DFT results

monoclinic ordered AlAs0.75Sb0.25 in Cm, (010) face, 8.3 Å thin film by PET-OMAD-S+D3(BJ) (machine-learned potential) => surface energy 0.96 J/m2
TaNbAsP in Imm2, (010) surface, 6.8 Å film by PW91 => calculated band gap 0.00 eV
ordered W0.5Mo0.5Si2, (010)-oriented film, ~8 Å thick ({001} of the parent tetragonal lattice) by PW91 => work function 4.45 eV
Mo2SSe3 in P2/m, sheet, 2 layers by PET-MAD-S 1.6+D3(BJ) (machine-learned potential) => cleavage energy 0.45 J/m2
Sc3HfZr2FeTe2 in Pm by MACE-MPA-0 (machine-learned potential) => volume 21.5 Å³/atom
rhombohedral ordered Ga0.25Al0.75P0.25As0.75 in R3m by PBE+D3(BJ) (remark: doubtful: it includes the strain energy of another functional's geometry) => energy of formation -0.43 eV/atom
fcc Co, (111) face, 10.1 Å thin film by EAM (force field) => surface energy 1.95 J/m2; vs measured: Co (Fm-3m): mean surface energy 2.282 J/m² (high temperature, near melting point)
In3Ga3Se4S2, 2D sheet by GGA-PBEsol (remark: doubtful) => ionization energy 6.03 eV
trigonal ordered AlP0.5Sb0.5 in P3m1 by GGA-PBE => calculated band gap 0.24 eV
TiMoSi in Ima2 by GGA-PBE => density of states within about 0.4 eV of the Fermi level 0.777 states/eV per atom
orthorhombic Sn in Imma, (100) face, 11.5 Å thin film by GGA-PBEsol => work function 3.97 eV; vs measured: Sn (I41/amd): work function 4.4 eV ((100) face)
monoclinic MoSeTe in Cm by vdW-DF-C09 => calculated band gap 0.58 eV
wurtzite GaP in P63mc by PBEsol+D3(BJ) => energy of formation -0.34 eV/atom; vs measured: GaP (cubic, F-43m): formation enthalpy -102 kJ/mol
orthorhombic SiC in Imm2, neutral V_C (site 3 of 3), 30-site supercell, μ_Si at the Si-rich limit by MACE-MPA-0 (machine-learned potential) => defect formation energy 1.14 eV
SnGeS2 in Pmc21, sheet, 2 layers by LDA (remark: doubtful) => ionization energy 5.21 eV
trigonal ordered In0.75Ga0.25Se0.5S0.5 in P3m1 by HSE06@PBE => calculated widest gap near the Fermi level 1.073 eV, calculated gap between filled and empty levels 1.073 eV